When Zr (Ibam) is calculated with r2SCAN meta-GGA, the elastic constant (C44) is 31.8 GPa, the elastic constant (C55) is 42.4 GPa and the elastic constant (C66) is 21.0 GPa.